{"compound": "Sr2Cu4InGa3", "space_group": "P-4m2", "method": "DFT (r2SCAN)", "volume per atom [A^3/atom]": 19.6}
{"compound": "CsK2AlAs2", "space_group": "Ibam", "method": "r2SCAN+rVV10", "volume per atom [A^3/atom]": 33.3}
{"compound": "Pd14PtCu", "space_group": "Amm2", "method": "DFT (r2SCAN)", "volume per atom [A^3/atom]": 14.8}
{"compound": "ordered Hf0.25Zr0.75As", "space_group": "P3m1", "method": "DFT (r2SCAN)", "volume per atom [A^3/atom]": 20.3}
{"compound": "Lu2GeO5", "space_group": "Pnma", "method": "DFT (r2SCAN)", "volume per atom [A^3/atom]": 12.4}
{"compound": "Ba4Sr3Zn", "space_group": "P4/mmm", "method": "DFT (r2SCAN)", "volume per atom [A^3/atom]": 54.3}
{"compound": "Nb3VGa2C2", "space_group": "P3m1", "method": "DFT (r2SCAN)", "volume per atom [A^3/atom]": 13.8}
{"compound": "La5AlS4", "space_group": "I4/m", "method": "r2SCAN+rVV10", "volume per atom [A^3/atom]": 26.7}
{"compound": "CaYPdGa", "space_group": "F-43m", "method": "DFT (r2SCAN)", "volume per atom [A^3/atom]": 22.4}
{"compound": "Li3Ce3PuS8", "space_group": "R-3m", "method": "DFT (r2SCAN)", "volume per atom [A^3/atom]": 23.6}
{"compound": "Tb2Pd2In", "space_group": "P4/mbm", "method": "DFT (r2SCAN)", "volume per atom [A^3/atom]": 22.0}
{"compound": "Y6Pt2S", "space_group": "P21/c", "method": "DFT (r2SCAN)", "volume per atom [A^3/atom]": 26.4}
{"compound": "SrEuAu2P2", "space_group": "P-3m1", "method": "DFT (r2SCAN)", "volume per atom [A^3/atom]": 22.6}
{"compound": "TaFeCo2", "space_group": "P4/mmm", "method": "DFT (r2SCAN)", "volume per atom [A^3/atom]": 12.2}
{"compound": "LiAsF6·H2O", "space_group": "Imma", "method": "DFT (r2SCAN)", "volume per atom [A^3/atom]": 10.8}
{"compound": "Zr3CTe3", "space_group": "P21/m", "method": "DFT (r2SCAN)", "volume per atom [A^3/atom]": 23.4}
{"compound": "Ti3Au2Ga3", "space_group": "Immm", "method": "DFT (r2SCAN)", "volume per atom [A^3/atom]": 16.2}
{"compound": "Ti6AlC4", "space_group": "Cmcm", "method": "DFT (r2SCAN)", "volume per atom [A^3/atom]": 12.1}
{"compound": "PdPt3Ge2", "space_group": "Pmc21", "method": "DFT (r2SCAN)", "volume per atom [A^3/atom]": 15.5}
{"compound": "ordered Sc3AsTe0.5S1.5", "space_group": "C2/m", "method": "DFT (r2SCAN)", "volume per atom [A^3/atom]": 19.9}
{"compound": "LaAgCu2F8", "space_group": "I-4", "method": "r2SCAN+U", "volume per atom [A^3/atom]": 13.9}
{"compound": "CoWTeO6", "space_group": "P21212", "method": "r2SCAN+U+rVV10", "volume per atom [A^3/atom]": 12.8}
{"compound": "IrICl2", "space_group": "P-1", "method": "r2SCAN+rVV10", "volume per atom [A^3/atom]": 26.0}
{"compound": "Cs2NaRhH6", "space_group": "P-3m1", "method": "DFT (r2SCAN)", "volume per atom [A^3/atom]": 19.4}